Simulation summary

Ta4SiSe8 [F-43m], (001) surface, 10.3 Å film | HSE | calculated minimum vertical band gap: 0.838 eV
CuAg3Ge2S6 [P1] | HSE | energy of mixing ΔE_mix (reference states: Cu2GeS3 and Ag2GeS3, both in space group Cc): 6.458 meV atom⁻¹
beta-GaSe, point defect W_Ga, 1 in 16 | HSE06+D3(BJ) (remark: doubtful: it includes the strain energy of another functional's geometry) | ΔE_sub: 4.51 eV
monoclinic C5FTi6 [No. 12], point defect V_C^{0} (site 2 of 3), 36-atom cell | GGA-PBEsol | near-Fermi-level density of states (DOS, window half-width ≈ 0.4 eV): 0.346 states/eV per atom
monoclinic C4GaTi8 [No. 12], point defect Sc_Ti (site 2 of 2), 1 in 16 | r²SCAN | a-axis length: 14.96 Å | b-axis length: 3.126 Å | unit-cell edge length c: 10.61 Å | average of the 3 shortest interatomic distances from the doping site: 2.260 Å | relative change in mean atomic volume: 1.485 %
orthorhombic FeMo3Nb4 [No. 47] | r²SCAN | near-Fermi-level density of states (DOS, window half-width ≈ 0.4 eV): 0.735 states/eV per atom | spin polarization around the Fermi energy: 8.91 % | maximum local spin moment: 2.147 Bohr magnetons
rhombohedral Cl6InK3 [No. 148], point defect V_Cl^{0}, 30-atom cell, from the pure elements | r²SCAN | energy of formation: 3.20 eV
tetragonal BeCd4Se5 [No. 82] | mTASK | electron effective mass m*: 0.18 m_e
monoclinic ordered InTe0.25S0.75 [No. 6], point defect Ge_In (site 3 of 4), 25% Ge | r²SCAN | a-axis length: 4.619 Å | b-axis length: 3.992 Å | unit-cell edge length c: 11.10 Å | average of the 4 shortest interatomic distances from the doping site: 2.714 Å | relative change in mean atomic volume: -6.464 %
triclinic CuPd2Pt3Rh3Ti3 [No. 2] | GGA-PBEsol | longitudinal sound speed in the polycrystalline material: 5.560 km s⁻¹ | polycrystalline shear wave velocity: 3.029 km s⁻¹ | θ_D from elastic constants: 416.6 K
vacancy-ordered double perovskite Br6Cs2Te [No. 225], point defect V_Te^{0}, 36-atom cell, from the pure elements | LDA (remark: doubtful: it includes the strain energy of another functional's geometry) | energy of formation: 3.39 eV
monoclinic Mo2S6Ta [No. 8] | rVV10 | near-Fermi-level density of states (DOS, window half-width ≈ 0.2 eV): 0.319 states/eV per atom | isotropic shear modulus μ (Hill approximation): 34.72 GPa | Young's modulus E in the Hill approximation: 86.58 GPa | Poisson's ratio ν_H in the Hill approximation: 0.247
tetragonal Nb5RhTa4 [No. 123] | r²SCAN | ΔH_f: -0.10 eV atom⁻¹
tetragonal Al5Fe2Ti(100) [No. 139], 3.9 Å film | HSE12s (remark: doubtful) | near-Fermi-level density of states (DOS, window half-width ≈ 0.2 eV): 0.366 states/eV per atom
A15 GeNb3, point defect K_Nb, 1 in 24 | r²SCAN | near-Fermi-level density of states (DOS, window half-width ≈ 0.4 eV): 0.863 states/eV per atom
tetragonal ordered In0.8Ga0.2As(100) [No. 119], 6.4 Å film | LDA | ionization potential: 5.03 eV
cubic BiSbZr6 [No. 200], point defect Cd_Bi, 1 in 4 | HSE | near-Fermi-level density of states (DOS, window half-width ≈ 0.4 eV): 1.000 states/eV per atom
tetragonal Pt3Rh [No. 139] | r²SCAN | near-Fermi-level density of states (DOS, window half-width ≈ 0.4 eV): 1.556 states/eV per atom
MgBeZn2Te4 [P3m1] | r2SCAN-L | calculated widest gap in the density of states around E_F: 2.041 eV | calculated HOMO-LUMO energy gap ΔE_HL: 2.041 eV
MgCd3S2Te2 [Cm] | SCAN+rVV10 | electron effective mass m*: 0.13 m_e
monoclinic Al4AsGa4N7 [No. 8], point defect Zn_Al (site 1 of 4), 1 in 8 | vdW-DF2 | near-Fermi-level density of states (DOS, window half-width ≈ 0.4 eV): 0.018 states/eV per atom
tetragonal In5IrRh4 [No. 123] | TM (remark: doubtful: it includes the strain energy of another functional's geometry) | ΔH_f: -0.45 eV atom⁻¹
MoNi5 [Cmmm] | r²SCAN | ΔH_f: 0.01 eV atom⁻¹
PdNiIn3 [P-3m1], (10-10) surface, 11.5 Å film | r²SCAN | mean nearest-neighbour distance: 2.625 Å | separation of the film's two opposite outermost atomic planes: 10.40 Å | shortest interatomic distance: 2.496 Å